Simulation summary

Within r2SCANh, ScGa15As12P4 [R3m] is found to have a calculated band gap with SOC of 1.83 eV, a volumetric mass density of 4.91 g/cc and a ΔE vs. competing phases of 59 meV atom⁻¹.
Bi6VO12 [R-3] was studied in r2SCAN+rVV10, where its volume equals 14.4 Å³ per atom.
Mg3Hg12WSe16 [I-43m] was studied in r2SCAN+rVV10 (remark: the magnetic order is undecided), where its largest local moment equals 0.73 μB, its volume magnetization μ0M equals 0.02 T, its absolute DOS spin polarization at EF equals 52 % and its E(lowest non-FM order) − E(FM) equals 2 meV per magnetic atom.
Zr6PtPb2 [P-62m] was studied in r2SCAN+rVV10, where its shear modulus equals 53 GPa and its elastic modulus (E) equals 137 GPa.